| Crystal | Symmetry | System | Theory | Remark | Result | measured |
|---|---|---|---|---|---|---|
| MnFe5PdNi3 | P4mm | Al substituting for Ni (site 2 of 3), 6.67% Al | r²SCAN | - | DOS within ~0.4 eV of E_F 0.631 states/eV per atom; spin polarisation in the vicinity of the Fermi level -54.13 %; net spin magnetic moment per cell 101.5 μB; highest spin moment of any atom 3.553 μB | - |
| SnInSb2 | R-3m | Ga_In defect, sublattice concentration 1/7 | SOGGA | doubtful: it includes the strain energy of another functional's geometry | substitutional energy 0.10 eV | - |
| NbTi4ZrN6 | P2/m | neutral Va_N defect (site 2 of 4), supercell of 24 atoms | vdW-DF-cx | - | DOS within ~0.4 eV of E_F 0.452 states/eV per atom | - |
| GaIn3AlPt | I212121 | - | MACE-MPA-0 (machine-learned potential) | - | V/N 22.5 Å³ per atom | - |
| Bi2Se3O10 | C2/c | Mn_Se defect (3-fold site), sublattice concentration 1/6 | SCAN+rVV10 | - | net spin magnetic moment per cell 3 μB; highest spin moment of any atom 2.610 μB | - |
| Zr3SSe5 | P3m1 | Sn_Zr defect (site 1 of 3), sublattice concentration 1/12 | optB88-vdW | doubtful: it includes the strain energy of another functional's geometry | substitutional energy 4.14 eV | - |
| zinc telluride | - | Re_Zn defect, sublattice concentration 1/16 | r²SCAN+rVV10 | - | computed width of the largest electronic gap close to E_F 0.612 eV; computed E_LUMO − E_HOMO 0.000 eV | undoped ZnTe (F-43m): band gap = 2.26 eV (bulk) |
| Ni5Pt4 | - | thin (100)-oriented layer, film thickness ~8 Å, {110}-oriented with respect to the parent cubic axes | GGA-PBEsol | - | unit-cell edge length a 3.718 Å; unit-cell parameter b 7.808 Å; average nearest-neighbor distance ⟨d_NN⟩ 2.457 Å; out-of-plane distance between the outermost atoms 6.508 Å | - |
| Ba6PN2(010) | C2/m | 4.1 Å thick | GGA-PBEsol | - | DOS within ~0.2 eV of E_F 0.535 states/eV per atom | - |
| BeZn4S5 | R3m | Ga substituting for Zn (site 1 of 4), 1 in 12 | r²SCAN | - | computed width of the largest electronic gap close to E_F 2.112 eV; computed E_LUMO − E_HOMO 0.095 eV | - |
| NiPdGe | P4/nmm | - | r²SCAN | - | unit-cell edge length a 3.610 Å; lattice parameter c 6.215 Å | a = 3.595, c = 6.272 Å (PbFCl type, X-ray diffraction) |
| Ti3B4(100) | Immm | 4.5 Å thick | r²SCAN | - | average nearest-neighbor distance ⟨d_NN⟩ 1.979 Å; slab thickness d between the centres of the outermost atoms 3.110 Å; smallest interatomic separation 1.709 Å | - |
| PbAgLa(11-20) | P63mc | 4.9 Å thick | LDA | doubtful: the gap is so narrow that the bands may be crossed or inverted | computed minimum direct band gap 0.365 eV | - |
| WHfO4(100) | Cmmm | 13.5 Å thick | GGA-PBEsol | - | computed band gap 0.00 eV | - |
| SnPtLu | P-62m | - | GGA-PBEsol | - | DOS within ~0.2 eV of E_F 0.331 states/eV per atom | - |
| MgGa2HfO6 | R3 | - | r²SCAN | doubtful | orientationally averaged effective hole mass (harmonic average) 2.272 mₑ | - |
| HfAu3NaTe4 | P-43m | neutral Va_Te defect, 36-atom supercell, elemental reference states | SCAN+rVV10 | doubtful: it includes the strain energy of another functional's geometry | formation enthalpy 3.01 eV | - |
| AuTi4C2As | P-6m2 | Ag_Au defect, sublattice concentration 1/4 | HSE06 | doubtful: it includes the strain energy of another functional's geometry | substitutional energy 0.73 eV | - |
| PtMo(110) | Pmma | 7.0 Å thick | HSE06 | - | computed band gap 0.00 eV | - |
| RhMg2Sr(11-20) | R3m | 11.5 Å thick | HISS | - | DOS within ~0.2 eV of E_F 0.397 states/eV per atom | - |
| tantalum diboride(100) | I41/amd | 9.5 Å thick | r²SCAN | - | computed band gap 0.00 eV | bulk TaB2 (P6/mmm): band gap = 0 eV (metallic, no gap) |
| triiron aluminide(10-11) | P63/mmc | 9.0 Å thick | BLYP | - | work function 3.86 eV | - |
| KNaTa2O6 | Fm-3m | Ba substituting for K, 1 in 4 | r²SCAN | doubtful | substitutional energy -1.72 eV | - |
| NiInF6(10-10) | R-3 | 4.4 Å thick | GGA-PBEsol | - | highest spin moment of any atom 1.968 μB | - |
| InAlW2O8 | C2/c | - | AM05 | doubtful: it includes the strain energy of another functional's geometry | E_form -2.06 eV/atom | - |
| Al2SrTe4(100) | P4/nbm | 12.3 Å thick | BLYP | - | valence band maximum below the vacuum level 5.33 eV | - |
| VHfO4 | P2/c | neutral Li_i defect, supercell of 24 atoms | HSE06 | - | computed E_LUMO − E_HOMO 1.269 eV; net spin magnetic moment per cell 5 μB; highest spin moment of any atom 1.786 μB | - |
| Sn4ZrS4Se6 | P3m1 | neutral Zr_Sn defect (site 3 of 4), 45-atom supercell, elemental reference states | rVV10 | - | formation enthalpy -2.43 eV | - |
| Au2MgCa | R-3m | - | GGA-PBEsol | - | E_form -0.65 eV/atom | - |
| HgAg2GeS3Se(010) | Cm | 11.9 Å thick | HSE06 | - | computed band gap 1.81 eV | - |
| AlSc3Y2N6 | C2 | neutral Va_Al defect, supercell of 48 atoms | mBEEF | doubtful: the moment doesn't fit the electron count, so bands are partly filled on this k-mesh | net spin magnetic moment per cell 1.616 μB; highest spin moment of any atom 0.338 μB | - |
| Ti5Ge2Sb | I4/mcm | neutral Va_Sb defect, supercell of 32 atoms | r²SCAN+SOC | - | DOS within ~0.4 eV of E_F 1.065 states/eV per atom | - |